Simulation summary

r2SCAN with half a core hole run on amorphous InGaZnO4, O atom (neighbours Ga at 1.91 Å (which has 4 O), Ga at 1.92 Å (4 O), Ga at 1.97 Å (5 O), Zn at 2.06 Å (6 O)), defect-free, quenched sample 2, 1 eV broadening, energy scale calibrated to ZnO's measured peak (remark: not checked against measurements; a learned potential made the glass) finished: peak cross-section of the O K-edge absorption (1st of 2 peaks) = 1.12 Mb, peak cross-section of the O K-edge absorption (2nd of 2 peaks) = 1.08 Mb